Calculated properties

DFT-LDA gives Mg/O co-substituted B1-GaN (Mg on 4.17% of cation sites, O on 4.17% of anion sites) (0 GPa, Ga46Mg2N46O2 quasirandom supercell, single configuration) (remark: the same calculation in r2SCAN+rVV10 missed its lab check) an energy referenced to the wurtzite polymorph of 798.9 meV per formula unit.